Computed values

Ba2SrAg(100) [Pnma, orthorhombic], film 4.2 angstroms in thickness / MACE-MPA-0 (machine-learned potential) / γ_surf 0.3 J m⁻²
Ta5W3(110) [P4/mmm, tetragonal], film 9.1 angstroms in thickness / DFT (PBEsol) / γ_surf 3.0 J m⁻²